DFT results

Sc incorporated on the Y sublattice in Y2ZrN3 (I4/mmm) (substituted fraction x = 1/10) was studied in DFT (PBEsol), where its near-Fermi-level density of states (DOS, window half-width ≈ 0.4 eV) equals 0.185 states/eV per atom.
Cl incorporated on the Se sublattice (site 1 of 2) in LaIr4Se8 (R-3m) (substituted fraction x = 1/16) was studied in DFT (PBEsol), where its near-Fermi-level density of states (DOS, window half-width ≈ 0.4 eV) equals 0.306 states/eV per atom.
Within DFT-LDA, Tl incorporated on the In sublattice in Y5InGa2 (Fmmm) (substituted fraction x = 1/4) is found to have a near-Fermi-level density of states (DOS, window half-width ≈ 0.4 eV) of 1.077 states/eV per atom.
Within DFT-LDA, a neutral Mg antisite on the Y site in D019 Mg3Y (P6_3/mmc) (supercell size: 24 atoms) is found to have a near-Fermi-level density of states (DOS, window half-width ≈ 0.4 eV) of 0.743 states/eV per atom.